Zr(cyclo[CCHCHCHCH])(N(CH3)2)3 adsorbed on Al-terminated D023-ZrAl3(110) was studied in optB88-vdW//rev-vdW-DF2 (remark: the same calculation in rev-vdW-DF2 missed its lab check), where its formation energy relative to Zr(s), CH4(g), NH3(g) and H2(g) equals 6.86 eV. Within DFT-HSE06, a vacancy on the Si site near the interface of the HfO2/SiO2 layers on Si(001) (1.7 Å deep on the Si side of interface 1, upper Si(001)/SiO2, 4-fold Si-bonded site, Fermi level at the valence-band maximum of Si, relative to Si) (remark: one site in one model; a nearby site is lower; a lower state of another sort isn't counted; the defect moves or rebonds away from this site; includes a wider rearrangement of the stack; not checked against measurements) is found to have a formation energy (q = +1) of 3.14 eV.